First-principles data

LDA on r2SCAN+rVV10 geometries gives an M-phase (P21/c) HfO₂ (1̄11) film with 6 layers of metal ions and vacuum on both sides (Lu-doped in the top cation layer, 2 Lu on Hf sites and 1 oxygen vacancy per 44 Å², unpassivated) (remark: not checked against measurements) a solution energy (taking up bixbyite Lu2O3 and giving off monoclinic HfO2) of -0.194 eV per Lu and a change in vacuum-level discontinuity on dopant incorporation (surface near the dopants minus remote surface) of -0.86 eV.